Calculated properties

Compound & Symmetry & Functional & Remark & Formation energy [eV/atom] & observed \\
\hline
elpasolite Rb$_2$NaAlF$_6$ & Fm-3m & DFT (PBEsol) & - & -3.19 & - \\
ZrSnS4 & P2/m & vdW-DF & - & -1.11 & - \\
WSnS2Se2 & P-6m2 & PBE+D3(BJ) & - & -0.36 & - \\
O2 Pb1 Te1 Ti1 & I4mm & DFT (PBEsol) & - & -1.58 & - \\
NiTe2 & Pa-3 & DFT (LDA) & - & -0.12 & NiTe2 (P-3m1): formation enthalpy = -21 kcal/mol (298 K) \\
Al5 In1 Y2 & I4/mmm & DFT (PBE) & - & -0.40 & - \\
Hf1 O4 Si1 & R-3m & DFT (PBE) & - & -3.09 & Hf1 O4 Si1 (hafnon (zircon structure), I41/amd): formation enthalpy = -2050.6 kJ/mol (298 K, drop solution calorimetry) \\
O10 Ru1 V2 W1 & Pmn2$_1$ & DFT (PBEsol) & doubtful: it includes the strain energy of another functional's geometry & -1.88 & - \\
Au1 In1 Sb2 & P3m1 & DFT (r2SCAN) & - & 0.02 & - \\
Ge1 Si1 & I-4m2 & DFT (PBE) & - & 0.31 & - \\
WP & P-6m2 & PBE+SOC & - & -0.37 & - \\
Fe1 S3 Se1 W1 & P3m1 & SevenNet-l3i5 (machine-learned potential) & doubtful: it includes the strain energy of another functional's geometry & -0.39 & - \\